| Crystal | Space group | Theory | n(Zr 4d) per atom summed over filled states | Occupied Zr 4d band centre relative to E_F [eV] | n(Mn 3d) per atom summed over filled states | Occupied Mn 3d band centre relative to E_F [eV] | n(Se 4p) per atom summed over filled states | Occupied Se 4p band centre relative to E_F [eV] |
|---|---|---|---|---|---|---|---|---|
| hexagonal MnZr₆Se₂ | P6̄2m, #189 | DFT (r2SCAN) | 3.2 | -1.82 | 5.8 | -2.27 | 4.4 | -5.58 |